Calculated properties

Within r²SCAN with HSE06 band edges, a Ta_Ge center in rutile germanium dioxide (remark: a further charge may be stable; this method missed its lab check) is found to have a highest stable defect charge state of 1 e and a lowest stable charge state of 0.00 e.
Within HSE06 hybrid DFT, Ag on Ga's site in α-Ga2O3 [R-3c] is found to have a highest stable defect charge state of 2 e and a lowest stable charge state of -2 e.
Interstitial Ar in rhombohedral BaTiO3 [R3m] was studied in r²SCAN with HSE06 band edges (remark: the carriers may be the host's own; a lower state may be missing; a charge may not be stable), where its highest stable defect charge state equals 4 e.
A Taᵢ center in 4H-silicon carbide was studied in HSE06 hybrid DFT (remark: a lower state may be missing; a charge may not be stable; this method missed its lab check), where its highest stable defect charge state equals 4 e.
Within r²SCAN with HSE06 band edges, a Zr_In center in indium nitride (InN) (remark: a further charge may be stable; this method missed its lab check) is found to have a highest stable defect charge state of 1 e and a lowest stable charge state of 0.00 e.
Within r²SCAN with HSE06 band edges, a Siᵢ center in tetragonal lead titanate [No. 99] (remark: a lower state may be missing; a further charge may be stable) is found to have a highest stable defect charge state of 4 e and a lowest stable charge state of 3 e.
A Cu_Zn center in zinc oxide (ZnO) was studied in HSE06 hybrid DFT (remark: this method missed its lab check), where its highest stable defect charge state equals 1 e and its lowest stable charge state equals 0.00 e.
Within DD-RSH-CAM, Mg on B's site in zinc-blende BP [F-43m] (remark: this method missed its lab check) is found to have a highest stable defect charge state of 1 e and a lowest stable charge state of -1 e.
Within r²SCAN with HSE06 band edges, a Sc_Hf center in HZO (HfZrO₄) [No. 65] (remark: a further charge may be stable; this method missed its lab check) is found to have a highest stable defect charge state of 0.00 e and a lowest stable charge state of -1 e.
P on In's site in In3AlAs4 [P-43m] (an ordered alloy) was studied in HSE06 hybrid DFT, where its highest stable defect charge state equals 2 e and its lowest stable charge state equals 0.00 e.
Within r²SCAN with HSE06 band edges, a Pᵢ center in gallium nitride (GaN) (remark: a lower state may be missing; the guest may have taken a host atom's site) is found to have a highest stable defect charge state of 5 e.
A Cl_O center in cubic perovskite strontium titanate was studied in DD-RSH-CAM (remark: a further charge may be stable; this method missed its lab check), where its highest stable defect charge state equals 1 e and its lowest stable charge state equals 0.00 e.
Within r²SCAN with HSE06 band edges, interstitial Ar in monoclinic HfO2 [P21/c] (remark: the carriers may be the host's own; a lower state may be missing) is found to have a highest stable defect charge state of 2 e and a lowest stable charge state of -1 e.
Within HSE06 hybrid DFT, C on B's site in Al7BN8 [Cm] (an ordered alloy) (remark: this method missed its lab check) is found to have a highest stable defect charge state of 1 e and a lowest stable charge state of -1 e.
A Zn_Al center in InAl₇N₈ [No. 8] (atomically ordered alloy, substitution at the 4b Wyckoff site, 4 neighbouring N atoms, average site–N distance 1.90 Å) was studied in HSE06 hybrid DFT (remark: a further charge may be stable; not checked against measurements), where its highest stable defect charge state equals 0.00 e and its lowest stable charge state equals -1 e.
Within HSE06 hybrid DFT, interstitial As in GeSi3 [P-4m2] (an ordered alloy) (remark: a lower state may be missing; this method missed its lab check) is found to have a highest stable defect charge state of 1 e and a lowest stable charge state of -1 e.
H on O's site in MgO [Fm-3m] was studied in DD-RSH-CAM (remark: this method missed its lab check), where its highest stable defect charge state equals 1 e and its lowest stable charge state equals -1 e.
A Fᵢ center in GeAsSe [No. 52] was studied in HSE06 hybrid DFT (remark: a lower state may be missing; this method missed its lab check), where its highest stable defect charge state equals 1 e and its lowest stable charge state equals -1 e.
Within r²SCAN+rVV10 with HSE06 band edges, B on S's site in Ge4Se3S [P-1] (an ordered alloy) is found to have a highest stable defect charge state of 1 e and a lowest stable charge state of -3 e.
Within DD-RSH-CAM, an Ag_Al center in α-alumina [No. 167] is found to have a highest stable defect charge state of 2 e and a lowest stable charge state of -2 e.
Within HSE06 hybrid DFT, a Cr_Ga center in gallium antimonide (GaSb) (remark: this method missed its lab check) is found to have a highest stable defect charge state of 0.00 e.
Zr on Al's site in zinc-blende AlAs [F-43m] was studied in HSE06 hybrid DFT (remark: a further charge may be stable; this method missed its lab check), where its highest stable defect charge state equals 1 e and its lowest stable charge state equals 0.00 e.
Ni on Sn's site in rutile SnO2 [P42/mnm] was studied in r²SCAN with HSE06 band edges (remark: a further charge may be stable; a charge may not be stable; the carriers may be the host's own; this method missed its lab check), where its highest stable defect charge state equals 2 e.
Within HSE06 hybrid DFT, interstitial Fe in wurtzite CdS [P63mc] (remark: a lower state may be missing; a further charge may be stable; this method missed its lab check) is found to have a highest stable defect charge state of 2 e and a lowest stable charge state of 0.00 e.
Within DD-RSH-CAM, a F_P center in In₄AsP₃ [No. 215] (alloy with an ordered atomic arrangement) is found to have a highest stable defect charge state of 2 e and a lowest stable charge state of 0.00 e.
A Hᵢ center in 2H-tungsten diselenide was studied in HSE06 hybrid DFT (remark: not checked against measurements), where its highest stable defect charge state equals 1 e and its lowest stable charge state equals 0.00 e.
Within DD-RSH-CAM, an Oᵢ center in arsenic triselenide (As₂Se₃) [No. 12] (remark: a further charge may be stable; a lower state may be missing; this method missed its lab check) is found to have a highest stable defect charge state of 0.00 e and a lowest stable charge state of -2 e.
Within HSE06 hybrid DFT, a Sn_Y center in YAG (YAG) (remark: this method missed its lab check) is found to have a highest stable defect charge state of 1 e and a lowest stable charge state of -1 e.
Within r²SCAN+rVV10 with HSE06 band edges, a Clᵢ center in tetragonal tin monoxide (remark: a lower state may be missing; this method missed its lab check) is found to have a highest stable defect charge state of 1 e and a lowest stable charge state of 0.00 e.
A Se_O center in rutile (titanium dioxide) was studied in HSE06 hybrid DFT (remark: a further charge may be stable), where its highest stable defect charge state equals 6 e and its lowest stable charge state equals 0.00 e.
A Sb_Cd center in wurtzite cadmium selenide was studied in DD-RSH-CAM (remark: a further charge may be stable; a charge may not be stable), where its highest stable defect charge state equals 3 e.
Within r²SCAN with HSE06 band edges, a Rh_Si center in zincblende GeSi is found to have a highest stable defect charge state of 1 e and a lowest stable charge state of -1 e.